First-principles data

crystal  space group  system  theory  remark  result
fergusonite LaNbO4  C2/c  +2.25% shear strain between [100] and [010]  r2SCAN  -  E_strained − E_unstrained 0.706 meV per atom; shear stress component 0.721 GPa
In5Ga3Te8  Pm  +1% biaxial strain in the (001) plane  PBEsol  doubtful  E_strained − E_unstrained 1.540 meV per atom
RhSn2  I4/mcm  +1% biaxial strain in the (001) plane  r2SCAN  doubtful  E_strained − E_unstrained 2.637 meV per atom
AsIr2S2Sb  P21  +4.5% shear strain between [100] and [010]  r2SCAN  -  E_strained − E_unstrained 9.926 meV per atom; shear stress component 4.007 GPa
N3Zr4  R3m  +0.8% biaxial strain in the (0001) plane  MACE-MPA-0 (machine-learned potential)  -  E_strained − E_unstrained 1.912 meV per atom; average in-plane stress (tensile positive) 2.716 GPa
AlC2Cr2Ti  P63/mmc  -1% uniaxial strain along [0001]  MACE-MPA-0 (machine-learned potential)  -  E_strained − E_unstrained 0.801 meV per atom; uniaxial stress (tension positive) -2.403 GPa
Pt3ReSi4Y2  P-4m2  +1.5% biaxial strain in the (001) plane  PET-MAD-S 1.6 (machine-learned potential)  -  E_strained − E_unstrained 3.653 meV per atom; average in-plane stress (tensile positive) 2.349 GPa
BaCa5O6  C2/m  +1.5% biaxial strain in the (001) plane  PBEsol  -  E_strained − E_unstrained 3.919 meV per atom; average in-plane stress (tensile positive) 3.002 GPa
HfVO4  I41md  +1.5% uniaxial strain along [100], other dimensions held  MACE-MPA-0 (machine-learned potential)  -  E_strained − E_unstrained 3.023 meV per atom; uniaxial stress (tension positive) 5.442 GPa
Ba2Bi2O5  P21/c  +0.75% uniaxial strain along [010]  SevenNet-0+D3(BJ) (machine-learned potential)  -  E_strained − E_unstrained 0.196 meV per atom; uniaxial stress (tension positive) 0.476 GPa
BGaP2  P3m1  +1.6% biaxial strain in the (11-20) plane, other dimensions held  PBEsol  -  E_strained − E_unstrained 7.549 meV per atom; average in-plane stress (tensile positive) 4.588 GPa
BiScZr  I4/mmm  -1.5% biaxial strain in the (110) plane  MACE-MPA-0 (machine-learned potential)  -  E_strained − E_unstrained 5.871 meV per atom; average in-plane stress (tensile positive) -2.651 GPa
As3Ge2PZn2  P1  -2% uniaxial strain along [100]  CHGNet 0.3.0 (machine-learned potential)  -  E_strained − E_unstrained 0.773 meV per atom; uniaxial stress (tension positive) -0.527 GPa
Ag2SeSiTe2  Cmc21  -1.6% biaxial strain in the (100) plane  PET-OMat-S+D3(BJ) (machine-learned potential)  -  E_strained − E_unstrained 1.740 meV per atom; average in-plane stress (tensile positive) -0.574 GPa
chalcopyrite AgAlSe2  I-42d  +0.5% uniaxial strain along [001]  WC  -  E_strained − E_unstrained 0.054 meV per atom; uniaxial stress (tension positive) 0.147 GPa
Co3FePt  P21/m  +0.75% biaxial strain in the (001) plane  PET-OMat-S (machine-learned potential)  -  E_strained − E_unstrained 0.903 meV per atom; average in-plane stress (tensile positive) 1.566 GPa